Computed values

According to HISS, an Al vacancy near the interface of Si3N4 on the polar faces of Al0.25Ga0.75N (3.9 Å into the Al0.25Ga0.75N from interface 2, the N face, (000-1), of Al0.25Ga0.75N against Si3N4, at a site bonded to 4 N, Fermi level at the VBM of Al0.25Ga0.75N, against fcc Al) (remark: one site in one model; the defect moves or rebonds away from this site; a hybrid's energy for a metal is a doubtful reference; not checked against measurements) has a formation energy, charge state +3 of 5.85 eV and a formation energy, charge state +2 of 7.29 eV. At the rev-vdW-DF2 level, CH2CCHN adsorbed on Al/Cu-terminated θ-CuAl2(101) (remark: this method missed its lab check; the surface itself rearranges) shows an E_f [CH4(g)/NH3(g)/H2(g) reference] of 3.65 eV. At the r2SCAN+rVV10//rev-vdW-DF2 level, SiH2Cl/Si-terminated Mo3Si(110) with an Br precoverage of 7.4 nm⁻² (1.35 nm² surface supercell) (remark: the same calculation in rev-vdW-DF2 missed its lab check on clean surfaces) shows an E_f [SiH4(g)/HCl(g)/H2(g) reference] of -0.52 eV and an adsorption energy relative to that on the clean surface (positive = destabilized) of 1.50 eV. At the r2SCAN+rVV10//rev-vdW-DF2 level, H adatom on Si-terminated tetragonal WSi2(112) at an H precoverage of 9.6 nm⁻² (1.24 nm² surface supercell) (remark: the same calculation in rev-vdW-DF2 missed its lab check on clean surfaces; the layer rearranges into a higher form than its reference, and a lower one may exist) shows a formation energy referenced to gas-phase H2 of -0.05 eV and an adsorption energy relative to that on the clean surface (positive = destabilized) of 0.64 eV. At the optB88-vdW//rev-vdW-DF2 level, NH2NH on the Rh(211) surface at a hexafluoroacetylacetonate precoverage of 1.7 nm⁻² (1.78 nm² cell, hfac: hexafluoroacetylacetonate) (remark: the same calculation in rev-vdW-DF2 missed its lab check on clean surfaces; the layer rearranges into a higher form than its reference, and a lower one may exist; the layer has a lower arrangement that the search missed; the search may have missed a lower arrangement of the layer) shows a formation energy relative to NH3(g) and H2(g) of 0.18 eV. According to optB88-vdW//rev-vdW-DF2, CH3CH(CH3)NCCH3 adsorbed on Al/Cu-terminated η2-CuAl (001) (b < c < a axis convention) (remark: the same calculation in rev-vdW-DF2 missed its lab check) has an E_f [CH4(g)/NH3(g)/H2(g) reference] of 2.88 eV. At the rev-vdW-DF2 level, SiH3SiH2/Si-terminated NbSi2(10-12) with an Br precoverage of 6.5 nm⁻² (1.53 nm² surface supercell) (remark: this method missed its lab check on clean surfaces; the surface itself rearranges; the layer rearranges into a higher form than its reference, and a lower one may exist; an adsorbed state may be short-lived) shows a formation energy relative to SiH4(g) and H2(g) of -0.49 eV. According to optB88-vdW//rev-vdW-DF2, cyclo[C(CH2)CCHCHCH] on the Al-terminated (110) surface of D0₂₃ ZrAl3 (remark: the same calculation in rev-vdW-DF2 missed its lab check) has a formation energy relative to CH4(g) and H2(g) of 6.39 eV. At the HSE06 hybrid DFT level, C_i near the interface of nitrided SiO2 with polar-face 4H-SiC (1.8 Å into the amorphous SiO2 from interface 1, the Si face, (0001), of 4H-SiC against nitrided SiO2, bonded to 1 C + 1 H at charge +2, bonded to 1 C + 2 Si at charge -2, Fermi level at the VBM of 4H-SiC, against graphite) (remark: one site in one model; not checked against measurements) shows a formation energy, charge state -1 of 3.53 eV. At the r2SCAN+rVV10//rev-vdW-DF2 level, SiF2CH3 adsorbed on the TiSi2 (131) facet terminated by silicon and titanium (C54 structure, a axis shortest, c axis longest) (remark: the same calculation in rev-vdW-DF2 missed its lab check) shows a formation energy relative to CH4(g), SiH4(g), HF(g) and H2(g) of -3.96 eV. At the r2SCAN meta-GGA level, an O vacancy close to the o-HfO2(100)/a-Al2O3 heterointerface (1.9 Å into the amorphous Al2O3 from interface 2, at a site bonded to 3 Al, Fermi level at the VBM of orthorhombic HfO2, against O2 molecules) (remark: one site in one model; not converged with the cell's size; not checked against measurements) shows a formation energy, charge state +1 of 4.26 eV and a formation energy, charge state 0 of 6.61 eV. At the r2SCAN meta-GGA level, interstitial H near the interface of HfO2 on Ge(001) (0.4 Å into the Ge from interface 2, the lower (001) face of Ge against HfO2, bonded to 1 O at charge +1, bonded to 1 O at charge -1, Fermi level at the VBM of Ge, against H2 molecules) (remark: one site in one model; its depth differs with its charge; not checked against measurements) shows a formation energy, charge state +1 of -0.83 eV. At the HISS level, O_i in a-In-Zn-O (In:Zn = 5:1) (site where the defect resides as a peroxide in charge state 0, first O coordinated by In (2.13, 2.21 Å), second O by In (2.14, 2.33, 2.63 Å), Fermi level at the conduction band minimum, relative to ½O2) (remark: a learned potential made the glass; not checked against measurements, and a related check on crystals missed; one site in one model; includes a lasting rearrangement of the glass) shows a formation energy of the defect in the -2 charge state of -0.78 eV. At the optB88-vdW//rev-vdW-DF2 level, CH2OH on CO/Ru(10-15) at a precoverage of 8.9 CO/nm² (1.35 nm² surface supercell) (remark: the same calculation in rev-vdW-DF2 missed its lab check on clean surfaces; the search may have missed a lower arrangement of the layer) shows an E_f [CH4(g)/H2O(g)/H2(g) reference] of 0.96 eV and an adsorption energy relative to that on the clean surface (positive = destabilized) of 0.61 eV. According to rev-vdW-DF2, the CCCHCO/Ir(100) adsorption system (remark: this method missed its lab check) has an E_f [CH4(g)/H2O(g)/H2(g) reference] of 4.57 eV. According to r2SCAN+rVV10//rev-vdW-DF2, Al(CH3) adsorbed on the Al-terminated NiAl(100) surface (remark: the same calculation in rev-vdW-DF2 missed its lab check) has a formation energy with Al(s), CH4(g) and H2(g) as reference states of -0.50 eV. According to HSE06 hybrid DFT, an interstitial N2 molecule in a-InZnO with In:Zn = 1:3 (for EF at the CB minimum and a reservoir of N2 gas, at the edge of a void where it settles at charge 0 as undissociated N2, one N having zero metal coordination and its partner attached to Zn at 2.27 Å) (remark: a learned potential made the glass; not checked against measurements; without dispersion; one site in one model) has a formation energy of the defect in the 0 charge state of 1.48 eV. According to r2SCAN meta-GGA, an O vacancy in the interface region of SiO2 on relaxed Si0.25Ge0.75(001) (0.5 Å from interface 2 on the amorphous SiO2 side, site bound to 2 Si, Fermi energy at the Si0.25Ge0.75 valence band edge, chemical potential from molecular O2) (remark: one site in one model; not checked against measurements) has a formation energy, charge state 0 of 5.06 eV. According to r2SCAN+rVV10//rev-vdW-DF2, hydrogen adatom on Si-terminated IrSi(011) (lattice axes b < a < c) bearing 8.9 preadsorbed I atoms per square nanometre (1.57 nm² surface supercell) (remark: the same calculation in rev-vdW-DF2 missed its lab check on clean surfaces) has a formation energy referenced to gas-phase H2 of -0.60 eV and an adsorption energy relative to that on the clean surface (positive = destabilized) of -0.07 eV. At the HSE06 hybrid DFT level, interstitial H at the interfaces of SiO2 on both polar surfaces of Al0.25Ga0.75N (1.5 Å into the amorphous SiO2 from interface 1, the metal face, (0001), of Al0.25Ga0.75N against SiO2, bonded to 1 O at charge +1, bonded to 1 Ga at charge -1, Fermi level at the VBM of Al0.25Ga0.75N, against H2 molecules) (remark: one site in one model; the H stays a proton, with its electrons on the stack's own atoms; not checked against measurements) shows a formation energy, charge state 0 of 0.97 eV. At the HISS level, a near-interface V_In in a pseudomorphic In0.5Ga0.5As/InP(001) heterostructure (0.8 Å into the InP from interface 1, at a site bonded to 2 As + 2 P, Fermi level at the VBM of In0.5Ga0.5As, against tetragonal In) (remark: one site in one model; a hybrid's energy for a metal is a doubtful reference; not checked against measurements) shows a formation energy, charge state -2 of 5.38 eV and a formation energy, charge state -3 of 6.16 eV. At the HSE06 hybrid DFT level, interstitial O near the a-HfO2/a-InGa3Zn2O8 interface (6.3 Å into the amorphous InGa3Zn2O8 from interface 1, bonded to 1 Ga + 1 O at charge +1, bonded to 1 Ga + 1 In + 2 Zn at charge -2, Fermi level at the VBM of amorphous InGa3Zn2O8, against O2 molecules) (remark: one site in one model; not checked against measurements) shows a formation energy, charge state +1 of -0.61 eV and a formation energy, charge state 0 of 0.67 eV. According to RPBE//rev-vdW-DF2, SiCl2N(CH3)2 adsorbed on tetragonal MoSi2(110) with mixed Mo/Si termination (remark: the same calculation in rev-vdW-DF2 missed its lab check; some starts fell apart, so it may be short-lived) has a formation energy referenced to gas-phase CH4, NH3, SiH4, HCl and H2 of 0.09 eV. At the RPBE//rev-vdW-DF2 level, CH adsorbate on RuSi(110) in the CsCl structure, terminated by both Ru and Si, carrying 14.4 preadsorbed Si per nm² (0.97 nm² surface supercell) (remark: the same calculation in rev-vdW-DF2 missed its lab check on clean surfaces; the surface itself rearranges; an adsorbed state may be short-lived) shows a formation energy relative to CH4(g) and H2(g) of 0.91 eV and an adsorption energy relative to that on the clean surface (positive = destabilized) of -1.13 eV. At the HISS level, an interstitial O atom near the interface of a SiO2 layer on Si(110) (depth 1.2 Å into Si measured from interface 2, 2 Si neighbours bonded at charge 0, 2 Si at charge -2, Fermi energy at the Si VBM, O2-molecule reference) (remark: one site in one model; its rebonding leaves an atom further out short of a bond; not checked against measurements) shows a formation energy, charge state -2 of 1.79 eV. According to optB88-vdW//rev-vdW-DF2, SiHI2 on CH2CHCH2-precovered (2.9 nm⁻²) Ni-terminated δ-Ni2Si(100), b<a<c (1.05 nm² surface supercell) (remark: the same calculation in rev-vdW-DF2 missed its lab check on clean surfaces; the layer rearranges into a higher form than its reference, and a lower one may exist) has an E_f [HI(g)/SiH4(g)/H2(g) reference] of -2.83 eV. According to r2SCAN+rVV10//rev-vdW-DF2, HCOO adsorbed on the Mo(110) surface precovered with 5.3 × 10^14 I atoms/cm² (1.12 nm² surface supercell) (remark: the same calculation in rev-vdW-DF2 missed its lab check on clean surfaces) has an E_f [H2O(g)/CH4(g)/H2(g) reference] of 0.75 eV and an adsorption energy relative to that on the clean surface (positive = destabilized) of 0.85 eV. According to HISS, a Ga vacancy near the GaAs(110)/HfO2 interface (3.3 Å into the GaAs from interface 2, the lower (110) face of GaAs against HfO2, at a site bonded to 4 As, Fermi level at the VBM of GaAs, against α-Ga) (remark: one site in one model; a broken-symmetry spin state; a hybrid's energy for a metal is a doubtful reference; not checked against measurements) has a formation energy, charge state -1 of 4.37 eV. According to r2SCAN meta-GGA, C replacing Hf near the interface of an amorphous HfO2 layer on amorphous SiO2 (0.1 Å into the amorphous SiO2 from interface 2, at a site bonded to 7 O, Fermi level at the VBM of amorphous HfO2, against graphite and hcp Hf) (remark: one site in one model; includes a wider rearrangement of the stack; not converged with the cell's size; not checked against measurements) has a formation energy, charge state 0 of 8.13 eV, a formation energy, charge state -1 of 12.04 eV, a formation energy, charge state -2 of 13.94 eV, a formation energy, charge state -3 of 18.25 eV and a formation energy, charge state -4 of 21.67 eV. According to HSE06 hybrid DFT, oxygen vacancy near the a-ZrO2/a-Al2O3 interface (site in the amorphous Al2O3 film, 4.1 Å off interface 1, CN = 3 (Al), electron chemical potential at the a-ZrO2 VBM, with respect to O2 molecules) (remark: one site in one model; a nearby site is lower; a lower state of another sort isn't counted; a lower structure may be missing; not checked against measurements) has a formation energy, charge state +2 of -1.81 eV. At the r2SCAN+rVV10//rev-vdW-DF2 level, Hf(N(CH3)2)3 adsorbed on Si-terminated HfSi(210) (axes b < c < a) (remark: the same calculation in rev-vdW-DF2 missed its lab check) shows an E_f (vs. Hf(s), CH4(g), NH3(g), H2(g)) of 1.89 eV. At the HISS level, a Si vacancy near the Si2N2O/Si(001) interface (0.9 Å into the Si from interface 2, at a site bonded to 1 N + 1 O + 2 Si, Fermi level at the VBM of Si, against Si) (remark: one site in one model; includes a wider rearrangement of the stack; not checked against measurements) shows a formation energy, charge state -2 of 5.78 eV.